Computed values

PBEsol on r2SCAN geometries gives Ga_i in amorphous Y₂O₃ (averaged over cells with only the lowest-energy site of each counted) (remark: not checked against measurements; a learned potential made the glass; a charge between them is left out, as it didn't stay on the guest) an ε(3+/+) − Ev of 2.33 eV.
DFT (r2SCAN) predicts that an O–vacancy defect pair (O_N–v_N) in β-silicon nitride (3-fold Si-coordinated N site (mean distance 1.73 Å) and 3-fold Si-coordinated N site (mean distance 1.74 Å), total magnetic moment 0 μB for q = -2 and 1 μB for q = -3) (remark: this method missed its lab check) has an ε(2-/3-) − Ev of 4.40 eV and an Ec − ε(2-/3-) of 0.59 eV.
r2SCAN with HSE06 band edges predicts that interstitial Au in fluorite calcium fluoride (remark: a lower state may be missing; the guest may have taken a host atom's site; spin-orbit coupling matters here, and is left out; less sure for a partly filled d or f shell; the host's gap may be too narrow) has an ε(2+/+) − Ev of 2.23 eV, an Ec − ε(2+/+) of 7.21 eV, an ε(+/-) − Ev of 5.71 eV and an Ec − ε(+/-) of 3.73 eV.
hybrid DFT (HSE06) gives a S–F defect pair (S_O–Fᵢ) in alpha-quartz silica (most stable geometry for each charge state) (remark: not checked against measurements) an ε(0/-) − Ev of 3.70 eV, a pressure coefficient of ε(0/-1) − EV of 11 meV/GPa and a d(EC − ET)/dp, 0/-1 level of 94 meV/GPa.
DD-r2SCAN predicts that an Al–H defect pair (Al_Si–Hᵢ) in hafnon (hafnium silicate) (most stable geometry for each charge state) (remark: the pair may not be bound; not checked against measurements) has an ε(0/2-) − Ev of 6.13 eV, a pressure coefficient of ε(0/-2) − EV of 10 meV/GPa and a d(EC − ET)/dp, 0/-2 level of 14 meV/GPa.
HISS predicts that a Sn–N defect pair (Sn_Si–Nᵢ) in silicon (total spin moment of 0 μB in the +1 charge state and 1 μB in the 0 charge state) (remark: this method missed its lab check) has an ε(+/0) − Ev of 0.79 eV and an Ec − ε(+/0) of 0.63 eV.
DFT (r2SCAN) predicts that a N–N defect pair (N_O–N_O) in ordered Hf₀.₅Zr₀.₅O₂ in No. 7 (alloy with ordered site occupancies, energetically preferred defect structure taken separately for each charge) (remark: the spin is unsure; its two charges lie on unlike sites or axes; not checked against measurements) has an ε(2+/+) − Ev of 1.55 eV, a pressure coefficient of ε(+2/+1) − EV of -13 meV/GPa and a d(EC − ET)/dp, +2/+1 level of 26 meV/GPa.
DD-r2SCAN gives a N–N defect pair (N_O–N_O) in monoclinic hafnium oxide (first O site 3-coordinate by Hf, mean 2.08 Å, second O site 3-coordinate by Hf, mean 2.08 Å, spin-only moments 1 μB (charge +3) and 2 μB (charge +2), charge +3 in a higher-lying local minimum) (remark: it has rearranged away from the named sites; the spin is unsure) an ε(3+/2+) − Ev of 2.25 eV and an Ec − ε(3+/2+) of 4.33 eV.
hybrid DFT (HSE06) gives Si on Sn's site in rutile SnO2 in P42/mnm (net spin 1 μB at charge +1 and 0 μB at charge 0) an ε(+/0) − Ev of 0.49 eV and an Ec − ε(+/0) of 2.37 eV.
hybrid DFT (HSE06) predicts that Hf on Al's site in InAlP2 in P-4m2 (remark: spin-orbit coupling matters here, and is left out; less sure for a partly filled d or f shell; this method missed its lab check) has an ε(+/0) − Ev of 1.74 eV and an Ec − ε(+/0) of 0.52 eV.
r2SCAN+rVV10 with HSE06 band edges predicts that a B substitutional on Zn in ordered Mg₀.₅Zn₀.₅Se in No. 115 (alloy with an ordered atomic arrangement) (remark: a charge may not be stable; the host's gap may be too narrow; this method missed its lab check) has an ε(+/-) − Ev of 2.76 eV and an Ec − ε(+/-) of 0.18 eV.
r2SCAN+rVV10 on r2SCAN geometries gives Ag_i in amorphous TiO₂ (averaged over cells with only the lowest-energy site of each counted) (remark: not checked against measurements; a learned potential made the glass; charge or spin leaves the guest in some cells) an ε(2+/+) − Ev of 0.76 eV.
r2SCAN with HSE06 band edges gives vanadium (V, which isn't a vacancy) on Mg's site in MgAl2O4 spinel in Fd-3m (remark: less sure for a partly filled d or f shell; the host's gap may be too narrow; this method missed its lab check) an ε(2+/+) − Ev of 2.43 eV, an Ec − ε(2+/+) of 4.76 eV, an ε(+/0) − Ev of 5.22 eV and an Ec − ε(+/0) of 1.96 eV.
DD-RSH-CAM predicts that interstitial O in ordered Mg₀.₇₅Cd₀.₂₅Te in No. 215 (alloy with an ordered atomic arrangement) (remark: a lower state may be missing; spin-orbit coupling matters here, and is left out; this method missed its lab check) has an ε(+/0) − Ev of 0.43 eV, an Ec − ε(+/0) of 2.93 eV, an ε(0/2-) − Ev of 1.67 eV and an Ec − ε(0/2-) of 1.68 eV.
DD-RSH-CAM + a hydrogenic model with r2SCAN's band mass gives interstitial K in zinc-blende InSb in F-43m (remark: an unsure finite-size correction; a lower state may be missing; spin-orbit coupling matters here, and is left out; this method missed its lab check) an ε(+/0) − Ev of 0.44 eV and an Ec − ε(+/0) of 0.00 eV.
DD-r2SCAN gives a Cr substitutional on Cd in cadmium telluride (total spin moment of 3 μB in the +1 charge state and 4 μB in the 0 charge state) an ε(+/0) − Ev of 0.23 eV and an Ec − ε(+/0) of 1.56 eV.
DD-RSH-CAM predicts that Pt on Dy's site in Dy2O3 in Ia-3 (on the 24d site with 6 O neighbours at a mean 2.28 Å) (remark: spin-orbit coupling matters here, and is left out; less sure for a partly filled d or f shell; the carriers may be the host's own; a charge may not be stable; the host's gap may be too wide) has an ε(3+/2+) − Ev of 0.99 eV and an Ec − ε(3+/2+) of 5.74 eV.
DD-RSH-CAM gives a Sr substitutional on Ga in gallium antimonide (remark: an unsure finite-size correction; spin-orbit coupling matters here, and is left out; a charge may not be stable; this method missed its lab check) an ε(0/-) − Ev of 0.14 eV and an Ec − ε(0/-) of 0.87 eV.
DD-r2SCAN gives interstitial B in BN in F-43m (net spin 1 μB at charge 0 and 0 μB at charge -1) an ε(0/-) − Ev of 4.91 eV and an Ec − ε(0/-) of 1.77 eV.
r2SCAN+rVV10 + SOC predicts that interstitial Zr inside the layer in free-standing monolayer ZrNCl (β) (remark: such values missed their lab check) has an ε(2+/+) − Ev of 1.27 eV, an Ec − ε(2+/+) of 0.92 eV and a (+2/+1) charge transition level relative to the vacuum level of -5.68 eV.
DFT (r2SCAN) gives N on O's site next to N on O's site in Cu2O in Pn-3m (in its lowest form at each charge) (remark: the spin is unsure; one charge would lose its carrier to a band; not checked against measurements) an ε(+/0) − Ev of -0.17 eV, a pressure coefficient of ε(+1/0) − EV of 0 meV/GPa and a d(EC − ET)/dp, +1/0 level of 18 meV/GPa.
G0W0@r2SCAN + r2SCAN relaxation energies predicts that a Br substitutional on O in bixbyite scandium oxide (remark: the host's gap may be too narrow; not converged with the cell's size; not checked against measurements) has an ε(2+/+) − Ev of 0.37 eV.
DD-RSH-CAM gives a Ca substitutional on As in monoclinic arsenic triselenide in No. 14 (4e Wyckoff site, 3 Se neighbours, mean distance 2.42 Å) (remark: a charge may not be stable; this method missed its lab check) an ε(3+/+) − Ev of 0.18 eV and an Ec − ε(3+/+) of 1.98 eV.
DFT (r2SCAN) gives interstitial Ir in Si-rich a-SiN:H (13 at.% H) (averaged over cells with only the lowest-energy site of each counted) (remark: not checked against measurements; the glass is a bond-switching model; an electronic state is unsure) an ε(+/0) − Ev of 0.71 eV and an ε(0/-) − Ev of 1.06 eV.
HISS predicts that a Ca–vacancy defect pair (Ca_Ga–v_O) in monoclinic gallium oxide (mean bond lengths 1.84 Å to the 4 O neighbours of the Ga site and 1.91 Å to the 3 Ga neighbours of the O site, net magnetization 2 μB at charge +3 and 1 μB at charge +2) (remark: this method missed its lab check) has an ε(3+/2+) − Ev of 0.92 eV and an Ec − ε(3+/2+) of 4.47 eV.
DD-RSH-CAM + a hydrogenic model with r2SCAN's band mass predicts that Bi on S's site in galena (PbS) in Fm-3m (remark: spin-orbit coupling matters here, and is left out; this method missed its lab check) has an ε(0/-) − Ev of 0.00 eV and an Ec − ε(0/-) of 0.59 eV.
DFT (r2SCAN) predicts that N on O's site in α-Al2O3 in R-3c (net spin 1 μB at charge +4 and 0 μB at charge +3) (remark: it has rearranged away from the named sites; the same atoms are lower as another defect; an unsure charge correction; one charge would lose its carrier to a band; this method missed its lab check) has an ε(4+/3+) − Ev of -0.60 eV and an Ec − ε(4+/3+) of 7.75 eV.
G0W0@r2SCAN + r2SCAN relaxation energies gives Ge on Mg's site in MgZn3Se4 in P-43m (an ordered alloy) (remark: the host's gap may be too narrow; not converged with the cell's size; not checked against measurements) an ε(2+/+) − Ev of 1.54 eV and an ε(+/0) − Ev of 1.71 eV.
DD-RSH-CAM predicts that interstitial C in ordered AlSb₀.₇₅As₀.₂₅ in No. 215 (alloy with an ordered atomic arrangement) (remark: a lower state may be missing; spin-orbit coupling matters here, and is left out; a charge may not be stable; the guest may have taken a host atom's site; this method missed its lab check) has an ε(2+/+) − Ev of 0.03 eV and an Ec − ε(2+/+) of 1.44 eV.
DFT (r2SCAN) gives a Ni substitutional on Ti in anatase (titanium dioxide) (total spin moment of 0 μB in the 0 charge state and 1 μB in the -1 charge state) (remark: the same atoms are lower as another defect; this method missed its lab check) an ε(0/-) − Ev of 0.98 eV and an Ec − ε(0/-) of 1.55 eV.
hybrid DFT (HSE06) predicts that a F–In defect pair (F_N–In_Ga) in gallium nitride (most stable geometry for each charge state) (remark: not checked against measurements) has an ε(2+/0) − Ev of 2.37 eV, a pressure coefficient of ε(+2/0) − EV of -6 meV/GPa and a d(EC − ET)/dp, +2/0 level of 45 meV/GPa.
DD-RSH-CAM gives Gd on Al's site in Al7BN8 in Cm (an ordered alloy, on the 4b site with 4 N neighbours at a mean 1.90 Å) (remark: the carriers may be the host's own; a charge may not be stable; 4f levels left out) an ε(-/2-) − Ev of 5.27 eV and an Ec − ε(-/2-) of 0.62 eV.